Calculated properties

Calculations on K₂NaBF₆ (Fm3̄m) with DFT (r2SCAN) yield a ΔE_f of -2.85 eV/atom.
Calculations on chalcopyrite ZnSiP₂ with derived from a calculation of effective masses (r2SCAN on HSE06+D3's structure, without spin-orbit coupling) yield a r2SCAN contrast between electron and hole directions of 4.6.
With r2SCAN+rVV10 with independent particles and HSE06's gap, where absorption reaches 1 per μm, we obtain for K₂HgF₂ (I4/mmm) (remark: by direct transitions alone, 1.79 eV above the indirect gap) an optical absorption edge taken at α = 1 μm⁻¹ of 3.05 eV.
With r2SCAN+rVV10, we obtain for K₃SrAg (Cmcm) a ρ of 1.87 g/cm^3, an energy above the convex hull of competing phases of 42 meV/atom, a cohesion energy of 1.64 eV/atom and a density of states at the Fermi level of 0.63 per eV per atom.
Calculations on YP₂O₆F (Cmcm) with hybrid DFT (HSE06) yield a theoretical minimum direct energy gap of 7.45 eV.
With DFT (r2SCAN), we obtain for WGaAl₄ (P6₃22) a flat-surface solar absorptance of 45 %, a localized surface plasmon resonance quality factor −ε_1/ε_2 at 633 nm of 0.00, an optical reflectivity at a wavelength of 633 nm of 54 % and a daylight transmittance at a film thickness of 10 nm of 12 %.
Calculations on Cr2Se2S (C2/m) with DFT (r2SCAN) yield a ρ of 4.99 g/cm^3, an energy above the convex hull of competing phases of 47 meV/atom and a cohesion energy of 3.85 eV/atom.
With r2SCAN, from the optical spectrum, we obtain for Zr₂HIBr₅ (Amm2) (wavelength: 633, thickness: 10) a Drude plasma frequency of 1.85 eV.
With r2SCAN+rVV10, we obtain for Tl₅Se₂Br (I4/mcm) a theoretical energy band gap of 0.41 eV.
Measurements on PtSn (P63/mmc) find a density of 13.18 g/cm³ (niggliite, nickeline group). With DFT (r2SCAN), we obtain for NiAs-type PtSn a ρ of 12.84 g/cm^3, an energy above the convex hull of competing phases of -103 meV/atom, a cohesion energy of 5.08 eV/atom and a density of states at the Fermi level of 0.34 per eV per atom.
Calculations on KTeO2F (P21/m) with hybrid DFT (HSE06) yield a theoretical minimum direct energy gap of 4.46 eV.
With DFT (r2SCAN), we obtain for K₂SiO₃ (Cmcm) an optical dielectric constant of 2.39.